First-principles data

## orthorhombic SrZr2O5 (Pnma), (0 0 1) face
r²SCAN results
surface energy: 0.96 J/m2

## IrZn15 (P-6m2), (10-10) surface
r²SCAN results
surface energy: 0.82 J/m2

## SbTe2 (P-3m1), (11-20) surface
r2SCAN+D4 results
remark: perhaps lowered by a distortion
surface energy: 0.24 J/m2

## tetragonal AuIn5Te8 (P-42m), (0 0 1) face
r2SCAN+rVV10 results
surface energy: 0.19 J/m2

## orthorhombic NbNi3 (Pmmn), (1 0 2) face, spin-paired calculation
r²SCAN results
surface energy: 2.57 J/m2

## monoclinic Ca7NiSc16Se32 (C2/m), (0 1 0) face
r²SCAN results
remark: perhaps lowered by a distortion
surface energy: 0.48 J/m2

## monoclinic CuMg5O6 (C2/m), (1 3 1) face
r²SCAN results
surface energy: 1.04 J/m2

## tetragonal Pd4Se (P-42_1c), (1 0 0) face
r²SCAN results
surface energy: 1.20 J/m2

## orthorhombic Ba2ThO4 (Pbca), (0 0 1) face
r²SCAN results
surface energy: 0.57 J/m2

## orthorhombic Hf2SnSb3 (Pmn2_1), (0 1 2) face
r2SCAN+rVV10 results
surface energy: 1.13 J/m2

## tetragonal FeAl3 (P4_2/mnm), (1 1 0) face, spin-paired calculation
r²SCAN results
surface energy: 1.98 J/m2

## cubic Y12Co6Si (Im-3), (3 2 1) face
r²SCAN results
surface energy: 1.25 J/m2

## BiAl7Si16O42(O2)3 (P1), (010) surface
r2SCAN+rVV10 results
surface energy: 0.13 J/m2

## tetragonal Ba3TiO5 (I4/mcm), (1 1 2) face
r²SCAN results
surface energy: 0.75 J/m2

## orthorhombic PrIrSn2 (Immm), (1 0 1) face
r²SCAN results
surface energy: 1.14 J/m2

## monoclinic Zn16Si16Sb31P (C2), (0 0 1) face
r²SCAN results
remark: may be polar
surface energy: 0.70 J/m2

## pyrophanite (MnTiO3), (01-12) face
r2SCAN+U+rVV10 results
surface energy: 1.39 J/m2

## monoclinic Cu2B2Se3S (C2), (3 0 -1) face
r²SCAN results
surface energy: 0.40 J/m2

## pyrochlore Ce2Nd2O7, (1 1 1) face
r²SCAN results
remark: may be polar
surface energy: 1.06 J/m2

## orthorhombic Gd2GaSn (Amm2), (1 1 1) face
r²SCAN results
surface energy: 0.99 J/m2

## MgSn(BO3)2 (R-3), (10-17) surface
r²SCAN results
surface energy: 1.14 J/m2

## Er3Cu3Sb4 (I-43d), (321) surface
r2SCAN+rVV10 results
remark: may be polar
surface energy: 1.37 J/m2

## cubic CsNbN2 (Fd-3m), (3 3 1) face
r2SCAN+rVV10 results
surface energy: 1.50 J/m2

## monoclinic LaP7 (P2_1/c), (2 1 -2) face
r2SCAN+rVV10 results
surface energy: 0.87 J/m2